Calculated properties

With DD-RSH-CAM, we obtain for W on Ba's site in rhombohedral BaTiO3 (space group R3m) an emission width at 300 K (hole capture at charge +3) of 0.68 eV.